MnRu (Pm-3m) by DFT-r2SCAN => Re ε_r at 633 nm wavelength 2.1, dielectric loss factor ε″ at 633 nm wavelength 25
Ti2VNi (P4/mmm) by DFT-r2SCAN => Re ε_r at 633 nm wavelength -3.7, dielectric loss factor ε″ at 633 nm wavelength 19